Computed values

vdW-DF gives La4Ni4Ge2AsP (space group Imm2) a DOS near E_F (about ±0.4 eV) of 0.708 states/eV per atom.

HISS predicts that a V_F^0 center in Rb2CrF6 (space group #225) (36 atoms/cell) has a total spin magnetic moment of the cell of 9 μ_B and a highest spin moment of any atom of 2.475 μ_B.

GGA-PBEsol predicts that Ba4SbS2 (space group #63) has a DOS near E_F (about ±0.4 eV) of 0.575 states/eV per atom, a VRH shear modulus G of 15.59 GPa, a Hill-averaged Young's modulus of 40.34 GPa, a Hill-averaged Poisson ratio of 0.293, a polycrystalline P-wave velocity of 3.352 km s⁻¹ and a polycrystalline shear wave velocity of 1.812 km s⁻¹.

LDA gives Te substituting for Br in CuGaBr4 (space group I-4) (1 in 20) (remark: doubtful: it includes the strain energy of another functional's geometry) a ΔE_sub of 1.99 eV.

BLYP gives YScZn6 (space group P4/mmm) a DOS near E_F (about ±0.4 eV) of 0.310 states/eV per atom.

LDA predicts that a neutral Al vacancy (13-fold site) in VNi2Al3 (space group P4/mmm) (24-atom cell) has a DOS near E_F (about ±0.4 eV) of 0.624 states/eV per atom.

MS0 gives W3O8 (space group #13) a DOS near E_F (about ±0.4 eV) of 0.410 states/eV per atom.

LDA gives the (010) face of TaAu5 (space group #38) (d_slab = 5.6 Å) (remark: doubtful: the cells may differ in a second way, such as a distortion that only some of them made, so their differences needn't come from the stated change) a DOS near E_F (about ±0.2 eV) of 0.528 states/eV per atom.

r²SCAN predicts that a Cl_O center (4-fold site) in Ba2TlNbO6 (space group #12) (site fraction 1/24) has a calculated max. energy gap near E_F of 1.546 eV and a calculated HOMO-LUMO gap of 0.000 eV.

BEEF-vdW predicts that the (110) face of IrAu8 (space group #139) (d_slab = 18.2 Å) has a DOS near E_F (about ±0.2 eV) of 0.545 states/eV per atom.

MACE-MPA-0 (machine-learned potential) predicts that Zr2Ni2GaSb (space group I-42d) has a lowest ω_opt(Γ) (< 0 if imaginary) of 115.1 cm-1.

r²SCAN gives Ca2Pt3AlGe4 (space group #115) a DOS near E_F (about ±0.4 eV) of 0.385 states/eV per atom.

HSE06 gives the (11-20) face of ordered Ta2Ga0.5Al0.5C (space group #187) (d_slab = 4.6 Å) a DOS near E_F (about ±0.2 eV) of 0.236 states/eV per atom.

GGA-PBEsol gives the (100) face of KTlS (space group #11) (d_slab = 5.6 Å) a conduction band minimum below the vacuum level of 1.91 eV.

BLYP predicts that a V_O^0 center in BaIrPtO6 (space group #149) (27 atoms/cell) (remark: doubtful: the moment doesn't fit the electron count, so bands are partly filled on this k-mesh) has a total spin magnetic moment of the cell of 6.723 μ_B and a highest spin moment of any atom of 1.173 μ_B.

PBEsol+DMFT predicts that Ni3InSnS2 (space group #166) has a largest local d moment surviving at long times in the paramagnet of 0.051 μ_B and a highest instantaneous on-site magnetic moment of the d electrons of 0.982 μ_B.